Simulation summary

According to LAK on r2SCAN geometries, P-4m2 Si3Ge with 7.5×10²⁰ Tl atoms/cm³ occupying 6.25% of the Ge positions (ordered alloy, neutral dopants in a periodic supercell, undoped r2SCAN lattice parameters, without SOC) (remark: the same calculation in HSE06 missed its lab check) has a calculated change in the band gap (undoped host with as many holes in jellium) of 0.015 eV, an optical effective mass (undoped host with as many holes in jellium) of 0.360 m_e and a unscreened plasma energy (undoped host with as many holes in jellium) of 1.70 eV. According to GGA-PBEsol, the band of the antisymmetric Si-C stretch of C bonded to four Si (mixed with the rock of SiH3 bonded to Si; rock of SiH2 bonded to C and Si; the lower in wavenumber of 2 such; one mode per cell) at the reacting site after the step Si2H6(g) → Si2H5* + H* (at the two atoms of one dimer (bare Si and bare C)) on clean Si(001)-2×1 (2.4 nm² cell) (remark: not checked against measurements; the product may have lower forms; less sure, as it couples to atoms that were held; rough, from few k-points) has an infrared intensity (per cell, summed over both in-plane directions) of 230 km/mol. At the r2SCAN ΔSCF on HSE06 geometries level, an O atom (bonded to 3 Hf at 2.10 to 2.20 Å; 2.5 Å from the defect's centre; 2.4 Å into the amorphous HfO2 from the interface) at a Si dangling bond (backed by three Si) with added OH (charge 0; 0.5 Å into the amorphous HfO2 from the interface) in a stack of HfO2 layer on the (001) surface of silicon (remark: atoms' shifts narrowly missed their lab check; one small model of the interface) shows a core-level O 1s binding-energy shift (relative to the mean line inside the amorphous HfO2 without the defect) of 0.25 eV. According to r2SCAN+rVV10, the ligand transfer F* + NbCl5 → Cl* + NbFCl4, which hands Cl to a top Zn atom (originally bonded to 5 F) on ZnF2 (110) (1.65 nm² surface cell) (remark: this method missed its lab check on barriers; a higher saddle may lie on the way; a lower path may exist; a more strongly bound state lies off this path; the product has a lower form; the saddle may be that of another motion) has an overall barrier (largest rise from any state to a later one, desorption included) of 1.85 eV.